First-principles data

Within r2SCAN+rVV10, a 2D sheet of Mn₂AsPS₆ (remark: doubtful) is found to have an EA of 4.57 eV. Within revPBE, a 2D sheet of ordered Sn₀.₅Ge₀.₅S₂ is found to have an EA of 5.42 eV. Within revPBE, a 2D sheet of BiSb₃Se₆ (remark: doubtful) is found to have an EA of 3.82 eV. Within DFT (LDA), a 2D sheet of HfZrSeS₃O₂ (in-plane εxx = εyy = +2%) (remark: doubtful) is found to have an EA of 4.28 eV. Within DFT-r2SCAN, a 2D sheet of Pt₄Tl₂Bi₃I₃ (remark: doubtful) is found to have an EA of 3.60 eV. A sheet of InSe (+0.75% biaxial strain in its plane) was studied in HSE06@PBE, where its EA equals 4.11 eV. A 2D sheet of MoSSe was studied in DFT (LDA) (remark: doubtful), where its EA equals 4.46 eV. A 2D sheet of indium tribromide (InBr₃) was studied in WC, where its EA equals 4.28 eV. A 2D sheet of zinc indium telluride (ZnIn₂Te₄) was studied in DFT-PBE (remark: doubtful), where its EA equals 5.73 eV. A 2D sheet of molybdenum(IV) selenide (MoSe₂) (in-plane εxx = εyy = -2%) was studied in DFT-PBEsol, where its EA equals 3.77 eV. A sheet of SiP was studied in DFT-PBE, where its EA equals 3.90 eV. Within DFT-r2SCAN, a 2D sheet of iron trichloride (FeCl₃) is found to have an EA of 6.47 eV. A 2D sheet of plumbous oxide (PbO) (in-plane εxx = εyy = +1%) was studied in DFT-PBEsol, where its EA equals 2.13 eV. Within PBE0@PBE, a 2D sheet of gallium monotelluride (GaTe) (in-plane εxx = εyy = -0.5%) is found to have an EA of 2.83 eV. A 2D sheet of CrMoO₆ was studied in DFT-PBEsol (remark: doubtful), where its EA equals 7.43 eV. A 2D sheet of ordered SnS₁.₅Se₀.₅ was studied in DFT-r2SCAN (remark: doubtful), where its EA equals 5.39 eV. A 2D sheet of tin(II) oxide (SnO) (+1.6% in-plane uniaxial strain perpendicular to the shortest lattice vector) was studied in RPBE, where its EA equals 2.29 eV. A 2D sheet of cuprous iodide (CuI) (εyy = +3%, other strain components zero, y in-plane and ⊥ shortest lattice vector) was studied in DFT-PBE, where its EA equals 2.73 eV. Within DFT-r2SCAN, a 2D sheet of ordered W₀.₅Mo₀.₅Te₂ (in-plane εxx = εyy = +0.8%) is found to have an EA of 3.95 eV. A 2D sheet of BiSbSeTe₂ (εyy = +4.5%, other strain components zero, y in-plane and ⊥ shortest lattice vector) was studied in DFT-r2SCAN, where its EA equals 4.86 eV. Within DFT-HSE06, a 2D sheet of cadmium diiodide (CdI₂) is found to have an EA of 3.44 eV. A sheet of BiTeI (+1.5% biaxial strain in its plane) was studied in DFT-r2SCAN (remark: doubtful), where its EA equals 4.23 eV. Within DFT-r2SCAN, a 2D sheet of Y₂OSe₂ is found to have an EA of 4.42 eV. Within HSE06@PBE, a 2D sheet of indium(II) telluride (InTe) (+0.5% in-plane uniaxial strain perpendicular to the shortest lattice vector) is found to have an EA of 3.88 eV.